tetragonal Ga2InP2As in No. 119, +3.6% (001) biaxial strain by r²SCAN => strain normal to the (001) plane -3.419 %
tetragonal Zr2N2O in No. 139, +1.6% (001) biaxial strain by r²SCAN => strain normal to the (001) plane -1.496 %
monoclinic W2OF8 in No. 12, +2.4% (001) biaxial strain by r2SCAN+rVV10 => strain normal to the (001) plane -0.485 %
Mg3ZnO4 in P4/nmm, -0.75% biaxial strain in the (001) plane by r²SCAN => strain normal to the (001) plane 0.572 %
Cd4ZnSeTe4 in I-4m2, -2.25% biaxial strain in the (001) plane by HSE06 => strain normal to the (001) plane 2.805 %
tetragonal Cu8PtNi in No. 83, +0.8% (001) biaxial strain by r²SCAN => strain normal to the (001) plane -1.174 %
tetragonal CdAg2GeS4 in No. 82, +0.75% (001) biaxial strain by HSE06 => strain normal to the (001) plane -1.065 %
Sr2GeO4 in I4/mmm, +2% biaxial strain in the (001) plane by r²SCAN => strain normal to the (001) plane -1.307 %